Computed values

## the reaction Ir(CH2CHCH2)3* → Ir(CH2CHCH2)2* + CH2CHCH2* on Ir(211) precovered with 5.5 H per nm², 1.82 nm² cell
rev-vdW-DF2 results
remark: this method missed its lab check on clean surfaces' barriers; any barrier to entering the layer is left out
transition-state energy referenced to the vapor-phase reactant: -3.35 eV

## a-InGaZnO (In:Ga:Zn = 3:1:1), O atom (bonded to 2 In and 1 Ga; 3.82 Å from the defect) at an O vacancy with one H 3.6 Å away (charge -1; as H on metal; the missing O was bonded to 2 In and 1 Zn; the metals nearest to the vacant site are In at 1.6 Å, In at 2.1 Å, In at 2.2 Å, Zn at 2.6 Å and Zn at 3.1 Å)
LAK on r2SCAN geometries results
remark: such values missed their lab check; a learned potential made the glass; it may ionize in a larger cell; metals trap two of the electrons, and in HSE06 such forms are almost never as stable as charge +1
electric quadrupole coupling constant C_Q of the O-17 nucleus: 4.92 MHz